Computed values

Ag, neutral Ag vacancy, 27-atom cell, chemical potentials of the pure elements; GGA-PBEsol (remark: doubtful); formation energy: 1.07 eV [measured: Ag (fcc, Fm-3m): vacancy formation energy = 1.1 eV]
SnSb2Te4, neutral Te vacancy defect (6-fold site) in a sheet, 28-atom cell, chemical potentials of the pure elements; PBE+D3 (remark: doubtful: it includes the strain energy of another functional's geometry); formation energy: 2.02 eV
ordered PbS0.5Te0.5 (space group R-3m), neutral Te vacancy defect, 28-atom cell, chemical potentials of the pure elements; PET-OMat-S (machine-learned potential); formation energy: 1.88 eV
tohdite (HAl5O8), neutral O vacancy defect (site 2 of 4), 28-atom cell, chemical potentials of the pure elements; GGA-PBE; formation energy: 6.54 eV
ordered Hf0.5Ti0.5MoSi2 (space group C2/m), neutral Ti antisite on the Mo site, 32-atom cell, chemical potentials of the pure elements; r2SCAN+D3(BJ)-ATM (remark: doubtful: it includes the strain energy of another functional's geometry); formation energy: -0.34 eV
ordered Sn0.5Ge0.5 (space group P2_1/m), neutral Ge vacancy defect (next to 4 Sn), 24-atom supercell, Sn-rich conditions; revPBE (remark: doubtful: it includes the strain energy of another functional's geometry); formation energy: 1.04 eV
Hf3Nb2Ga3 (space group P6_3/mcm), neutral Nb antisite on the Ga site, 32-atom cell, chemical potentials of the pure elements; LDA; formation energy: 1.97 eV
Pt3PdSi4 (space group Pm), neutral Pt vacancy defect (site 1 of 3), 32-atom cell, chemical potentials of the pure elements; GGA-PBE (remark: doubtful: it includes the strain energy of another functional's geometry); formation energy: 1.35 eV
ordered TaMoS0.5Se3.5 (space group P3m1), neutral Mo vacancy defect (site 2 of 2), 36-atom cell, chemical potentials of the pure elements; PBE+D3(BJ); formation energy: 5.45 eV
Ni2CuAl3 (space group Cmmm), neutral Cu vacancy defect, 24-atom cell, chemical potentials of the pure elements; GGA-PBEsol; formation energy: 0.38 eV
B1 PbSe, neutral interstitial F atom, 32-atom supercell, Pb-rich conditions; SevenNet-0 (machine-learned potential); formation energy: -2.35 eV
Ga6P2AsSb3 (space group Pm), neutral Ga vacancy defect (site 1 of 6), 24-atom cell, chemical potentials of the pure elements; r²SCAN (remark: doubtful: it includes the strain energy of another functional's geometry); formation energy: 2.04 eV